Computed values

- formation of RhH(NH2)Cl(CO) from RhCl(CO) and NH3 by gas-phase oxidative addition: ωB97X-D3(BJ) N-H distance (broken bond, in the product) 2.69 Å, N-H Mayer bond order (broken bond, in the product) 0.04, Rh-N distance (new bond in the product) 1.92 Å, Rh-N Mayer bond order (new bond in the product) 1.17, Rh-H distance (new bond in the product) 1.51 Å, Rh-H Mayer bond order (new bond in the product) 0.95
- a-InGaZnO (In:Ga:Zn = 3:1:1), O atom (neighbours Ga at 1.89 Å (which has 4 O), In at 2.04 Å (5 O), In at 2.06 Å (3 O); 2.52 Å from the defect) at an O vacancy holding one H (charge 0; as H on metal; the missing O was bonded to 4 In; nearest metals In at 2.1 Å, In at 2.1 Å, In at 2.6 Å, In at 2.6 Å and In at 2.9 Å): r2SCAN meta-GGA (remark: a learned potential made the glass; it may ionize in a larger cell; this form is never the stable one in HSE06) net s spin on the atom (in its PAW sphere) 0.004 electrons, net p spin on the atom (in its PAW sphere) 0.060 electrons
- dipalladium silicide (Pd2Si) [No. 189], Pd randomly substituted for Si, 12.2 defects per 100 lattice sites, i.e. 37% of the Si sublattice: DFT (PBEsol) (remark: the lattice partly rebuilt itself on relaxing; a cell changed shape, which a film might not allow) density of states at the Fermi level 0.48 states/(eV atom)
- chain-C6 adsorbed on Co/Si-terminated CoSi(100), chain-C6: a chain of bare carbon atoms: optB88-vdW//rev-vdW-DF2 (remark: the same calculation in rev-vdW-DF2 missed its lab check) formation energy (against CH4(g) and H2(g)) 11.29 eV
- β-Si3N4(0001) bearing 6.0 NH2 groups and 6.0 NH groups per nm², reaction N-H* + Mo(NtBu)2(NMe2)2 → N-Mo(NtBu)2(NMe2)* + HNMe2 (first ligand exchange), surface supercell of 1.50 nm²: r2SCAN+rVV10 (remark: this method missed its lab check on barriers; includes a rearrangement after desorption) overall barrier (largest rise from any state to a later one, desorption included) 0.83 eV
- YNiSi [No. 62], r2SCAN cell and atomic positions, with c > a > b: r2SCAN + Boltzmann transport with a constant relaxation time (remark: this method missed its lab check on Hall coefficients for a constant mean free path; so anisotropic that a polycrystal's value can lie far from the mean) ordinary weak-field Hall coefficient at 295 K (negative if electron-like) (field along a) 5.57 ×10⁻¹⁰ m³/C, ordinary weak-field Hall coefficient at 295 K (negative if electron-like) (field along b) -1.07 ×10⁻¹⁰ m³/C, ordinary weak-field Hall coefficient at 295 K (negative if electron-like) (field along c) 3.06 ×10⁻¹⁰ m³/C, ordinary weak-field Hall coefficient at 295 K (negative if electron-like) (averaged over directions) 2.52 ×10⁻¹⁰ m³/C
- Ru(0001) (clean surface), surface Ru atom (bonded to 9 Ru, and to Ta of the adsorbate; level with the adsorbate-free surface's top heavy atom) beside the adsorbed product of the step TaCl5 → TaCl4* + Cl*, surface concentration Γ = 0.99 nm⁻²: r2SCAN on r2SCAN+rVV10 geometries (remark: the product may have lower forms) Bader charge of Ru (ground state) -0.33 e, Bader charge of Ru (with the core hole, counting its charge) -0.59 e
- fluorinated monoclinic HfO2(001), with 7.6 bridging F per nm², after replacing 2.8 O per nm² by 2 F each, 1.05 nm² cell: r2SCAN+rVV10 (remark: a rebuilt layer, which a real surface needn't reach; from a provisional projection; the starting surface has a lower form) mean F-Hf ICOHP (added F bonded to 1 Hf) -7.39 eV, mean F-Hf bond order ICOBI (added F bonded to 1 Hf) 0.88
- pristine (100) surface of TiN, bis(ethylcyclopentadienyl)ruthenium adsorbed on a full inhibitor layer of 1,2,4-triazole (bound by triazole → C2H2N3* + ½ H2; 5.6 per nm²), less one molecule per cell,, supercell area of 1.78 nm²: r2SCAN+rVV10 (remark: not checked against measurements) molecular adsorption energy (negative if bound) -0.92 eV
- As on Te's site in free-standing monolayer 2H-MoTe2: HSE06 hybrid DFT (remark: such sites, shapes and spins missed their lab check) net spin moment (charge -1) 0.0 μB, distance from the As atom to its nearest neighbour, Mo (charge -1) 2.55 Å, Bader charge of the As atom (charge -1) -0.46 e
- gas-phase reaction SiH3(iPr) → SiH4 + propene: transition-state theory on PBE0-D3(BJ) (remark: not checked against measurements) log10 of the high-pressure rate constant in s⁻¹ (200 °C) -22.4, log10 of the high-pressure rate constant in s⁻¹ (300 °C) -16.2, log10 of the high-pressure rate constant in s⁻¹ (400 °C) -11.9
- reaction Ni(CH3N(CH3)CH2C(CH3)O)(dmap)* → Ni(dmap)* + CH3N(CH3)CH2C(CH3)O* on Al/Ni-terminated NiAl(110), dmap: 1-dimethylamino-2-propoxide: r2SCAN+rVV10//rev-vdW-DF2 (remark: this method puts whole depositions too far uphill) reaction energy (each species adsorbed separately) -0.07 eV
- MgO (rock salt), (001) film clamped to the lattice of TiN, space group Fm-3m, pseudocubic axes a ≤ b, single domain at 0 K and fixed strain: DFT (PBEsol) (remark: not checked against measurements; functionals give different space groups; r2SCAN+rVV10 misses the rise in permittivity seen in real (Be,Mg)O films) mean static permittivity 10.0, static permittivity normal to the film 10.3, static permittivity along a 9.92, static permittivity along b 9.92, static permittivity along c 10.3
- Ge(100)-(2×1):H,OH (one of each per dimer, OH at the same end of every dimer in a row), band of the skeletal bend at Ge bonded to three Ge and O (mixed with the Hf-O stretch of OH bonded to Ge and Hf; antisymmetric Hf-Cl stretch of Cl bonded to Hf; one mode per cell) at the reacting site after the step O-H* + HfCl4 → O-HfCl3* + HCl, simulation cell of 1.3 nm²: DFT (PBEsol) (remark: not checked against measurements; the product may have lower forms; rough, from few k-points) infrared intensity (per cell, summed over both in-plane directions) 110 km/mol
- a-InGaZnO (In:Ga:Zn = 3:1:2), O atom (bonded to 3 In; 3.72 Å from the defect) at interstitial H (charge -1; as H on metal; nearest metals Ga at 1.8 Å, In at 1.8 Å, Zn at 2.9 Å, In at 3.0 Å and In at 3.3 Å): HSE06 on r2SCAN geometries (remark: such values missed their lab check; a learned potential made the glass; usually not the lowest form at this charge; the sign means little, as η is near 1) quadrupole coupling C_Q of ¹⁷O 3.45 MHz
- Si–Si bond cleavage in the silicon cluster model Si(SiH3)F2-SiH3 by HF2⁻ in the presence of NH4⁺ in aqueous solution, 3 more waters included explicitly, 1 mol dm⁻³ etchant with its components already associated, proceeds associatively: LC-ωPBE-D3(BJ)/SMD//B3LYP-D4 (remark: this method missed its lab check; rough, as its top isn't a saddle; B3LYP-D4 and ωB97M-V disagree, so the saddle may be misplaced) Gibbs energy barrier at 25 °C (largest rise from the reactants or any minimum reached first) 85.4 kJ/mol, log10 of the Eyring rate per bond in s⁻¹ (25 °C, 1 mol/L of preassociated etchant) -2.2
- product complex of the gas-phase protolysis Mo(N(CH3)2)4 + CH3OH → Mo(N(CH3)2)3(CH3O) + HN(CH3)2, calculated as a singlet: ωB97X-D3(BJ) H-N distance (bond that the reaction forms) 1.01 Å, H-N Mayer bond order (bond that the reaction forms) 0.93
- adsorbate-free InP(001) in the 2×4 mixed-dimer structure, reaction CBr4(g) → CBr3* + Br* (dissociative adsorption; CBr3 goes to the In atom and Br to the P atom) at the two atoms of one dimer (bare In and bare P), surface supercell of 2.77 nm²: RPBE//r2SCAN+rVV10 (remark: r2SCAN+rVV10 missed its lab check on barriers) activation barrier (from the adsorbed state) 0.46 eV, transition-state energy (relative to the separated reactants) 0.41 eV, reverse barrier 0.95 eV
- a-InGaZnO (In:Ga:Zn = 2:1:3), O atom (of those within 4 Å) whose 1s level changes most at an O vacancy (charge 0): HSE06 on r2SCAN geometries (remark: such values missed their lab check; a learned potential made the glass; some sites may ionize in a larger cell; some sites include a lasting rearrangement of the glass) size of the quadrupole coupling C_Q of ¹⁷O (mean over 8 sites) 3.94 MHz, size of the quadrupole coupling C_Q of ¹⁷O (lowest of 8 sites) 2.03 MHz, size of the quadrupole coupling C_Q of ¹⁷O (highest of 8 sites) 5.54 MHz, scatter (1σ) of the size of the quadrupole coupling C_Q of ¹⁷O (over 8 sites) 1.40 MHz
- reactant complex of the gas-phase ligand exchange SiH3N(CH3)2 + Al(C2H5)3 → SiH3CH2CH3 + Al(N(CH3)2)(C2H5)2, calculated as a singlet: ωB97M-V//ωB97X-D3(BJ) (remark: not checked against measurements) enthalpy at 298 K relative to the separated reactants -95.8 kJ/mol
- BaPb3 [No. 166], r2SCAN lattice parameters and atomic positions: HSE06 + Boltzmann transport with a constant mean free path (remark: the same calculation in r2SCAN missed its lab check; so anisotropic that a polycrystal's value can lie far from the mean) ordinary weak-field Hall coefficient at 295 K (negative if electron-like) (field along a) 4.80 ×10⁻¹⁰ m³/C, ordinary weak-field Hall coefficient at 295 K (negative if electron-like) (field along c) 5.67 ×10⁻¹⁰ m³/C, ordinary weak-field Hall coefficient at 295 K (negative if electron-like) (averaged over directions) 5.09 ×10⁻¹⁰ m³/C
- β-gallium sesquioxide [No. 12], Ga vacancy, Ga_oct site, charge state -3, n_def = 1 × 10²⁰ cm⁻³, scattering by free carriers not included: HSE06 (partly with r2SCAN force constants) + T-matrix and Boltzmann transport (remark: the same calculation in r2SCAN missed its lab check on dopants that give free carriers; the defect's scattering is probably a little low; a lower structure may have been missed; this charge state may not be the stable one) mean phonon-defect scattering rate (1.5 THz) 5.9 ns⁻¹, mean phonon-defect scattering rate (2 THz) 25 ns⁻¹, mean phonon-defect scattering rate (3 THz) 120 ns⁻¹, mean phonon-defect scattering rate (4 THz) 130 ns⁻¹, mean phonon-defect scattering rate (6 THz) 150 ns⁻¹
- amorphous In-Zn mixed oxide with a molar In-to-Zn ratio of 1:5, O atom (bonded to 1 In and 3 Zn; 3.55 Å from the defect) at interstitial H (charge +1; as a hydroxyl; nearest metals Zn at 2.4 Å, Zn at 2.4 Å, Zn at 2.6 Å, Zn at 2.7 Å and Zn at 2.7 Å): r2SCAN meta-GGA (remark: such values missed their lab check; a learned potential made the glass) quadrupole coupling C_Q of ¹⁷O 1.81 MHz, field-gradient asymmetry η 0.50
- reaction Al(CH3)2Cl* + RuCl4* → Al(CH3)2Cl2* + RuCl3* on the Al-terminated RuAl(100) surface: harmonic transition-state theory on r2SCAN+rVV10//rev-vdW-DF2 (remark: the same calculation in rev-vdW-DF2 missed its lab check on barriers; close to its periodic image, so may depend on the cell's size; further bonds break past the saddle) log10 of the forward rate constant in s⁻¹ (200 °C, per site at unit coverages) 4.8, log10 of the forward rate constant in s⁻¹ (300 °C, per site at unit coverages) 6.0, log10 of the forward rate constant in s⁻¹ (400 °C, per site at unit coverages) 6.9